DFT results

a-InGaZnO4 at a low density of 5.53 g/cm³, O atom (bonded to 2 In and 1 Ga; 2.68 Å from the defect) at an O vacancy holding two H (charge +2; as one H on metal and a hydroxyl; the missing O was bonded to 1 In, 1 Ga and 1 Zn; nearest metals Zn at 1.9 Å, In at 2.1 Å, Ga at 2.7 Å, Zn at 3.4 Å and Zn at 3.4 Å)
functional: HSE06 on r2SCAN geometries
remark: such values missed their lab check; a learned potential made the glass
C_Q (e²qQ/h) of ¹⁷O: 5.72 MHz